First-principles data

Formula & Space group & System & Functional & Remark & Result & lab value \\
\hline
HfZrS3Se & #156 & +2% uniaxial strain along [0001], other dimensions held & PBE+D3(BJ) & - & lowest zone-center optical phonon frequency (negative if imaginary) 23.99 1/cm & - \\
AlTaO4 (aluminium tantalate) & #115 & - & GGA-PBE & - & lowest zone-center optical phonon frequency (negative if imaginary) 64.41 1/cm & - \\
dhcp palladium & #194 & - & GGA-PBEsol & - & lowest zone-center optical phonon frequency (negative if imaginary) 56.38 1/cm & - \\
MgZnSe2 & #31 & - & SevenNet-0+D3(BJ) (machine-learned potential) & - & lowest zone-center optical phonon frequency (negative if imaginary) 54.99 1/cm & - \\
ZrTiSe4 & - & two-dimensional (2D) nanosheet, +0.8% biaxial strain in its plane & PET-OMat-S (machine-learned potential) & - & lowest zone-center optical phonon frequency (negative if imaginary) -91.87 1/cm & - \\
SnGeO4 & #119 & - & rigid-ion Morse (force field) & - & lowest zone-center optical phonon frequency (negative if imaginary) 193.4 1/cm & - \\
WSe2 (tungsten diselenide) & - & two-dimensional (2D) nanosheet & GFN1-xTB (tight binding) & - & lowest zone-center optical phonon frequency (negative if imaginary) 154.1 1/cm & - \\
PdAl4 & Ccce & - & PET-OMat-S (machine-learned potential) & - & lowest zone-center optical phonon frequency (negative if imaginary) -72.61 1/cm & - \\
CaMgS2 & #166 & on the lattice of SrMgS2 & GGA-PBE & doubtful & lowest zone-center optical phonon frequency (negative if imaginary) 147.6 1/cm & - \\
Y2O3 (yttrium(III) oxide) & #167 & on the lattice of In2O3 & PET-MAD-S 1.6 (machine-learned potential) & - & lowest zone-center optical phonon frequency (negative if imaginary) 171.1 1/cm & - \\
Pb2ZrTiO6 (PZT 50/50) & #123 & - & GGA-PBEsol & - & lowest zone-center optical phonon frequency (negative if imaginary) -208.0 1/cm & - \\
GaInN2 & #166 & - & PET-OMat-S (machine-learned potential) & - & lowest zone-center optical phonon frequency (negative if imaginary) 117.9 1/cm & - \\
HfTiNi2Sn2 & #31 & +4.5% biaxial strain in the (100) plane, other dimensions held & GGA-PBE & - & lowest zone-center optical phonon frequency (negative if imaginary) 69.88 1/cm & - \\
ScAlGa2N4 & #160 & +1.6% biaxial strain in the (0001) plane, other dimensions held & GGA-PBE & - & lowest zone-center optical phonon frequency (negative if imaginary) 97.25 1/cm; average ε∞ 8.533; zero-frequency electronic refractive index (directional average) 2.921; birefringence (ne − no) -0.064 & - \\
ThRu2 & #227 & -1% biaxial strain in the (001) plane & CHGNet 0.3.0 (machine-learned potential) & - & lowest zone-center optical phonon frequency (negative if imaginary) -82.07 1/cm & - \\
RbO3Br & #160 & on the lattice of CsO3Br & GGA-PBE & - & lowest zone-center optical phonon frequency (negative if imaginary) 46.90 1/cm & - \\
ZrHfO4 & #115 & +2.4% uniaxial strain along [110] & GGA-PBE & - & lowest zone-center optical phonon frequency (negative if imaginary) -34.19 1/cm; average ε∞ 5.275 & - \\
Sb4Si3O12 & I-43d & - & MACE-MPA-0 (machine-learned potential) & - & lowest zone-center optical phonon frequency (negative if imaginary) 71.27 1/cm & - \\
Al3GaO6 & #8 & +1.5% biaxial strain in the (010) plane & PET-OMAD-S (machine-learned potential) & - & lowest zone-center optical phonon frequency (negative if imaginary) 149.3 1/cm & - \\
Mg5Zn2S7 & #71 & - & SevenNet-l3i5 (machine-learned potential) & - & lowest zone-center optical phonon frequency (negative if imaginary) -69.29 1/cm & - \\
PbZnS2 & #156 & - & MACE-MPA-0 (machine-learned potential) & - & lowest zone-center optical phonon frequency (negative if imaginary) 30.82 1/cm & - \\
InAlN2 & #166 & +1% biaxial strain in the (0001) plane, other dimensions held & GGA-PBEsol & - & lowest zone-center optical phonon frequency (negative if imaginary) 179.3 1/cm; average ε∞ 7.523 & - \\
Zn2STe & #156 & - & PBE+D3(BJ) & - & lowest zone-center optical phonon frequency (negative if imaginary) 45.67 1/cm & - \\
B4 magnesium sulphide & - & - & GGA-PBE & - & lowest zone-center optical phonon frequency (negative if imaginary) 88.99 1/cm; average ε∞ 4.015; zero-frequency electronic refractive index (directional average) 2.004; birefringence (ne − no) 0.025 & MgS (Fm-3m): refractive index 2.268 (at 589 nm, 298 K); MgS (rock-salt, Fm-3m): electronic permittivity 5.11 \\
ScInN2 & #166 & - & PET-OMAD-S+D3(BJ) (machine-learned potential) & - & lowest zone-center optical phonon frequency (negative if imaginary) 158.0 1/cm & - \\
MoRh & #166 & +1% biaxial strain in the (0001) plane & PET-OMAD-S (machine-learned potential) & - & lowest zone-center optical phonon frequency (negative if imaginary) 110.1 1/cm & - \\
HgCd3S3Se & #156 & on the lattice of HgZn3S3Se & GGA-PBE & - & lowest zone-center optical phonon frequency (negative if imaginary) -27.60 1/cm & - \\
Fe9PtPd2 & #123 & - & MACE-MPA-0 (machine-learned potential) & - & lowest zone-center optical phonon frequency (negative if imaginary) 70.38 1/cm & - \\
MgNiO2 & R-3m & - & PET-OMat-S (machine-learned potential) & - & lowest zone-center optical phonon frequency (negative if imaginary) 225.8 1/cm & - \\
beta-silicon carbide & - & -2% biaxial strain in the (001) plane & GGA-PBE & - & lowest zone-center optical phonon frequency (negative if imaginary) 795.5 1/cm & - \\
Mg3ZnS4 & #156 & - & LDA & - & lowest zone-center optical phonon frequency (negative if imaginary) 52.94 1/cm; average ε∞ 4.612; zero-frequency electronic refractive index (directional average) 2.148; birefringence (ne − no) -0.020 & - \\
Ga4P2AsSb & #25 & - & GGA-PBE & - & lowest zone-center optical phonon frequency (negative if imaginary) 60.01 1/cm & - \\